The (112) facet of orthorhombic W2NiB2 (space group Immm) (terminated by B over W) was studied in r2SCAN meta-GGA, where its outward displacement of the outermost B atoms relative to the slab centre equals -0.06 Å.
Within r2SCAN meta-GGA, the (101) facet of tetragonal BaMn2As2 (space group I4/mmm) (terminated by half a layer of Ba over Mn) is found to have an outward displacement of the outermost Ba atoms relative to the slab centre of -0.43 Å.